First-principles data

Q: What does HSE06 give for a vacancy of O next to a vacancy of Si in α-quartz SiO2 (space group P3221) (charge +1, spin 1/2, about C1 symmetry, nucleus: Si with 4 O at 1.57 to 1.90 Å, 1.9 Å from the atom with the most spin) (remark: this charge is never the stable one)?
A: The net spin within the atom's Voronoi cell is -0.003 electrons, the Ns↑ − Ns↓ in the atom's PAW sphere is -0.001 electrons, the net p-electron spin within the atom's projector augmented-wave sphere is -0.002 electrons and the d-orbital spin population in the atom's PAW sphere is 0.001 electrons.

Q: What does r2SCAN ΔSCF on r2SCAN+rVV10 geometries give for a C atom (bonded to H, N and 2 C; C-N 1.46 Å, C-C 1.52 to 1.53 Å) of gaseous N,N'-diisopropylacetamidine (HiPr-amd) (free gas-phase molecule)?
A: The C 1s ionization potential (IP, relative to vacuum, aligned to one experimental line) is 291.30 eV, the C 1s chemical shift referenced to the carbon atom bonded to 4 H in the free CH4 molecule is 0.46 eV, the C 1s binding-energy shift excluding final-state relaxation, relative to C coordinated to 4 H in gaseous CH4 is 1.45 eV and the final-state effect on the C 1s core-electron binding energy shift from C bonded to 4 H in gaseous CH4 is -0.99 eV.

Task: estimate the HSE06 ΔSCF on r2SCAN geometries result for an O atom (neighbours Zn at 1.95 Å (which has 3 O), In at 2.06 Å (4 O), In at 2.12 Å (5 O); 2.58 Å from the defect) at interstitial H (charge -1; as H on metal; nearest metals Zn at 1.6 Å, In at 2.1 Å, In at 2.3 Å, Zn at 2.6 Å and Zn at 3.1 Å) in amorphous In-Zn mixed oxide with a molar In-to-Zn ratio of 1:1 (remark: not checked against measurements; a learned potential made the glass; usually not the lowest form at this charge; includes a lasting rearrangement of the glass; without the cell's charged background, about 0.2 eV higher per unit of positive charge).
Answer: O 1s core-level binding energy shift relative to the O average in the defect-free film -0.35 eV

Q: What does RPBE + harmonic transition-state theory on rescaled r2SCAN geometries and vibrations give for migration of the oxygen interstitial in tantalum mononitride (space group P-6m2, No. 187) (along the [001] axis of maximum diffusivity) (remark: not checked against measurements; a lower path may have been missed; most of the impurity would be trapped at vacancies, so a measured diffusivity would be lower)?
A: The log10 of the diffusion coefficient in m²/s at 100 °C is -56.0, the log10 of the diffusion coefficient in m²/s at 400 °C is -33.7, the log10 of the diffusion coefficient in m²/s at 800 °C is -23.3, the activation energy for diffusion from the Arrhenius slope at 400 °C is 3.71 eV and the base-10 logarithm of the Arrhenius prefactor for diffusion in m²/s at 400 °C is -5.9.